Computed values

spinel trisilicon tetranitride
functional: HSE06+BSE
refractive index at 589 nm with excitons: 2.332
experiment: Si3N4 (amorphous): refractive index = 2 (transparent range)

orthorhombic aluminium antimonate [Cmmm], lattice parameters set to AlAsO4 values
functional: HSE06+BSE
refractive index at 589 nm with excitons: 1.853

trigonal MgZnO2 [P-3m1], pressurized to 20 GPa
functional: HSE06+BSE
refractive index at 589 nm with excitons: 1.897

chalcopyrite magnesium silicon nitride, pressurized to 5 GPa
functional: G0W0+BSE
refractive index at 589 nm with excitons: 2.092

β-NaFeO2-type zinc germanium dinitride, +0.75% (001) biaxial strain
functional: HSE06+BSE
refractive index at 589 nm with excitons: 2.461
experiment: ZnGeN2 (Pna21): refractive index = 2.34 (film, at 632.8 nm, in the basal plane, TM guided mode, assumed to be n_y)

rhombohedral CsBaBr3 [R-3c], lattice parameters set to CsPbBr3 values
functional: HSE06+BSE
refractive index at 589 nm with excitons: 1.898

Li2H4O2BrI [Pmm2], +1% uniaxial strain along [001], other dimensions held
functional: G0W0+BSE
refractive index at 589 nm with excitons: 1.809

cubic CaZnGa4O8 [F-43m]
functional: HSE06+BSE
refractive index at 589 nm with excitons: 1.996

chalcopyrite lithium aluminum ditelluride
functional: HSE06+BSE
refractive index at 589 nm with excitons: 2.783

Ba2CaSe3 [P-3m1], on the lattice of Ba2CaS3
functional: HSE06+BSE
refractive index at 589 nm with excitons: 2.716

Y2Ge2O7 [C2/m], +2% biaxial strain in the (001) plane, other dimensions held
functional: G0W0+BSE
refractive index at 589 nm with excitons: 1.873
experiment: unstrained Y2Ge2O7 (P41212): refractive index = 1.84

CaIn2SnO6 [R3], +1.5% biaxial strain in the (10-10) plane
functional: HSE06+BSE
refractive index at 589 nm with excitons: 2.118

monoclinic AlBN2 [Pc], uniaxial [001] strain of +0.5%
functional: G0W0+BSE
refractive index at 589 nm with excitons: 2.227

rhombohedral BeCdZn2S4 [R3m]
functional: HSE06+BSE
refractive index at 589 nm with excitons: 2.533

Lu2Tl2SSe3 [P3m1]
functional: HSE06+BSE
refractive index at 589 nm with excitons: 3.253

LuScGe2O7 [C2], on the lattice of LaScGe2O7
functional: HSE06+BSE
refractive index at 589 nm with excitons: 1.978